DFT results

HSE06 on a learned potential's paths gives Mg diffusion via vacancies in MgSeO$_3$ (Pnma, No. 62) (ion charge: 2, path: the easiest) an activation energy for migration of 1.84 eV.
r2SCAN gives a randomly mixed alloy of Ag$_{0.75}$Ru$_{0.25}$ (P6$_3$/mmc, No. 194) a mixing enthalpy ΔH$_{mix}$ of 348.6 meV per atom, an interaction parameter of mixing Ω$_{mix}$ of 1.859 eV per shared site, a theoretical density of 10.7 g cm⁻³ and a unit-cell volume increase over the Vegard value of 1.2 %.
r²SCAN on a learned potential's paths gives B diffusion via vacancies in Ho$_3$ReB$_7$ (Cmcm, No. 63) (path: the easiest) an activation energy for migration of 2.93 eV.
HSE06 gives Be-site Al (AlBe) in HgBeS$_2$ (I-42d, No. 122) a (+/0) donor level above the valence band of 2.48 eV and a donor ionization energy (+/0) of 0.02 eV.